TASK gives a gallium dopant on a cadmium site in Mg3CdS4 in P-43m (1 in 8) (remark: doubtful) a total spin magnetic moment of the cell of 0.997 μ_B.
HSE06 predicts that a magnesium dopant on a copper site (site 2 of 3) in Co2NiCu3Al6 in P1 (1 in 9) (remark: doubtful) has a total spin magnetic moment of the cell of 6.715 μ_B.
PBEsol gives a neutral V-on-Ag antisite in KAg2FeV2O8 in P-3 (42-atom cell) (remark: not the ground state; doubtful: the moment doesn't fit the electron count, so bands are partly filled on this k-mesh) a total spin magnetic moment of the cell of 14.42 μ_B and a maximum local spin moment of 3.475 μ_B.
PBEsol gives a neutral rubidium vacancy in Rb2CdNiF6 in Fm-3m (30-atom cell) (remark: not the ground state) a total spin magnetic moment of the cell of 7 μ_B and a maximum local spin moment of 1.851 μ_B.
PBEsol gives a lithium dopant on a beryllium site in SrBeF4 (strontium fluoroberyllate) in P2_1/c (1 in 8) a total spin magnetic moment of the cell of 1 μ_B and a maximum local spin moment of 0.244 μ_B.
vdW-DF-C09 gives a neutral strontium vacancy in SrH2S2 in P-3m1 (45-atom cell) (remark: doubtful: the moment doesn't fit the electron count, so bands are partly filled on this k-mesh) a total spin magnetic moment of the cell of 1.457 μ_B and a maximum local spin moment of 0.240 μ_B.
PBEsol predicts that a silicon dopant on an aluminum site in SrBi2Al2O7 in R32 (1 in 8) (remark: doubtful) has a total spin magnetic moment of the cell of 0.500 μ_B and a maximum local spin moment of 0.010 μ_B.
LDA gives a neutral Nb interstitial in InNbO4 in Pnc2 (24-atom cell) (remark: doubtful) a total spin magnetic moment of the cell of 0.003 μ_B and a maximum local spin moment of 0.000 μ_B.
r2SCAN predicts that an oxygen dopant on a fluorine site in Rb2CaZnF6 in Fm-3m (1 in 24) has a total spin magnetic moment of the cell of 1 μ_B and a maximum local spin moment of 0.838 μ_B.
r2SCAN predicts that a neutral fluorine vacancy (6-fold site) in Rb4TlF5 in I4 (40-atom cell) has a total spin magnetic moment of the cell of 1 μ_B and a maximum local spin moment of 0.089 μ_B.
r2SCAN+D3(BJ)-ATM predicts that a tin dopant on an arsenic site in Ca5As4P4 in C2/m (1 in 8) (remark: doubtful: the moment doesn't fit the electron count, so bands are partly filled on this k-mesh) has a total spin magnetic moment of the cell of 0.778 μ_B and a maximum local spin moment of 0.148 μ_B.
HSE06 gives a neutral Ni-on-Ag antisite in CoNi2AgAl4 in P4/mmm (32-atom cell) (remark: doubtful) a total spin magnetic moment of the cell of 6.953 μ_B.